Computed values

TmNiBN(0 0 1) surface in #129 by PET-MAD (on structures that it relaxed, not DFT) => dissociative adsorption barrier of gas-phase NH₃ (MLIP, on MLIP-relaxed structures) 0.29 eV, energy barrier for NH₃(ads) dissociation from a machine learning force field (MLFF), with structures optimised by the same model 0.96 eV
Na2CaMg in P4mm, (001) surface by PET-MAD (on structures that it relaxed, not DFT) => dissociative adsorption barrier of gas-phase NH₃ (MLIP, on MLIP-relaxed structures) 0.92 eV, energy barrier for NH₃(ads) dissociation from a machine learning force field (MLFF), with structures optimised by the same model 1.32 eV
GdCu in Pm-3m, (100) surface by PET-MAD (on structures that it relaxed, not DFT) => dissociative adsorption barrier of gas-phase NH₃ (MLIP, on MLIP-relaxed structures) 0.00 eV, energy barrier for NH₃(ads) dissociation from a machine learning force field (MLFF), with structures optimised by the same model 0.33 eV
TiNiP(2 1 0) surface in #62 by PET-MAD (on structures that it relaxed, not DFT) => dissociative adsorption barrier of gas-phase NH₃ (MLIP, on MLIP-relaxed structures) 0.00 eV, energy barrier for NH₃(ads) dissociation from a machine learning force field (MLFF), with structures optimised by the same model 1.14 eV